V$_5$B$_6$ (111) [No. 65] by r2SCAN meta-GGA => γ$_{surf}$ 3.34 J/m2
CsRb2LuNb2O8 [P-3m1], (0001) surface by r2SCAN meta-GGA (remark: may be polar) => γ$_{surf}$ 0.74 J/m2
TaNiB (11$\bar{2}$0) [No. 189], spin polarization neglected by r2SCAN meta-GGA => γ$_{surf}$ 3.40 J/m2
ZrNi2RuBe2 [Cmmm], (010) surface, no spin by r2SCAN meta-GGA => γ$_{surf}$ 2.46 J/m2
Tl$_2$Ge$_2$O$_7$ (011) [No. 74] by r2SCAN meta-GGA (remark: may be polar) => γ$_{surf}$ 1.02 J/m2
Hf$_6$PtAlSb (10$\bar{1}$1) [No. 174] by r2SCAN meta-GGA => γ$_{surf}$ 1.98 J/m2
LaYScAlO$_6$ (101) [No. 77] by r2SCAN meta-GGA => γ$_{surf}$ 1.45 J/m2
high cristobalite (silica), (110) slab by r2SCAN meta-GGA => γ$_{surf}$ 2.02 J/m2 [measured: SiO2 (amorphous): mean surface energy = 0.27 J/m² (surface enthalpy)]
Ti$_6$IrGa (100) [No. 200] by DFT (PBEsol) => γ$_{surf}$ 2.13 J/m2
Ni3P [I-4], (110) surface, no spin by r2SCAN meta-GGA => γ$_{surf}$ 1.44 J/m2
Zn$_2$Cr$_7$Se$_3$S$_6$ (2$\bar{1}$$\bar{1}$2) [No. 162] by r2SCAN meta-GGA => γ$_{surf}$ 0.41 J/m2
Ta$_5$(NH$_2$)N$_8$ (001) [No. 12] by r2SCAN meta-GGA => γ$_{surf}$ 0.45 J/m2
ThHf$_6$ZrO$_{16}$ (001) [No. 111] by r2SCAN meta-GGA => γ$_{surf}$ 1.49 J/m2
Y$_3$CoNi$_2$Al$_3$ (20$\bar{2}$1) [No. 189], spin polarization neglected by DFT (PBEsol) => γ$_{surf}$ 1.54 J/m2
TiRhAs (013) [No. 62] by r2SCAN meta-GGA => γ$_{surf}$ 1.72 J/m2
Zr6Al2O [Fm-3m], (100) surface by r2SCAN meta-GGA => γ$_{surf}$ 1.69 J/m2